Calculated properties

Q: What does r²SCAN ΔSCF give for a Pt atom (bonded to 1 C at 1.98 Å, 6 Pt at 2.70 to 3.08 Å and 1 Hf at 3.06 Å; bonded to the added C; 0.3 Å outside the electrode's outer plane) at C on O's site (1.3 Å outside the electrode's outer plane) in a stack of monoclinic HfO2(010) film contacted on both sides by Pt(111) (remark: atoms' shifts narrowly missed their lab check; one small model of the interface; atoms move off their sites)?
A: The core-level Pt 4f binding-energy shift (relative to the mean line inside the electrode without the defect) is 0.64 eV.